| Formula | Symmetry | System | Method | Remark | Result |
|---|---|---|---|---|---|
| SrMoS4 | I41/a | - | LDA+U | without LO-TO splitting | top optical phonon 493 cm⁻¹ |
| ordered Rb$_{0.5}$Na$_{0.5}$SbS$_2$ | C2 | - | SG4 | - | mean electron mass 0.45 electron masses |
| GaCd$_2$CuSe$_4$ | I-4 | (110)-plane biaxial strain: -1.2% | DD-r2SCANH | - | theoretical smallest direct gap 1.262 eV |
| Ga$_4$P$_3$N | R3m | - | PBEsol | without LO-TO splitting | top optical phonon 575 cm⁻¹ |
| SnSTe | I2$_1$2$_1$2$_1$ | -1% [100] uniaxial strain | HSE06 | - | theoretical band gap 1.88 eV |
| Sc8S5O7 | C2 | - | PBEsol | - | hole mass (harmonic mean over directions) 0.727 m_e |
| ordered CsLiSe$_{0.5}$Te$_{0.5}$ | P4mm | - | PET-MAD-S 1.6 (machine-learned potential) | - | bulk modulus 19 GPa |
| ordered SrSe$_{0.5}$Te$_{0.5}$ | R-3m | - | TASK | - | theoretical band gap 3.18 eV |
| SrCaSi4 | P-3m1 | - | rSCAN | - | density of states within about 0.2 eV of the Fermi level 0.163 states/eV per atom |
| ZrSe$_5$ | Cmcm | - | rVV10 | - | volume 27.1 Å³ per atom |
| SnTi$_2$Sr$_2$O$_8$ | C2/m | - | HSE06 | - | energy of formation -2.86 eV per atom |
| Ga$_2$MgTe$_3$Se | P1 | - | PBEsol | - | static permittivity 11.6 |
| TlLi$_3$ | Fm-3m | external pressure of 3 GPa | PBEsol | - | lowest optical phonon at the zone centre (negative if imaginary) 216.5 cm⁻¹ |
| Ru$_2$B | Pnnm | - | HSE06 | - | density of states within about 0.4 eV of the Fermi level 0.626 states/eV per atom; highest zone-centre vibration of the computed cell 674.3 cm⁻¹ |
| TiPdRhGa | I-4m2 | - | PBEsol | - | elastic constant C13 162.4 GPa; elastic constant C33 288.7 GPa; elastic constant C44 80.67 GPa; Drude plasma energy (mean over directions) 2.008 eV; Drude plasma energy (in the basal plane) 1.554 eV; Drude plasma energy (along c) 2.695 eV |
| SnCuNi$_2$ | I-4m2 | - | PET-OMat-S (machine-learned potential) | - | energy of formation -0.09 eV per atom |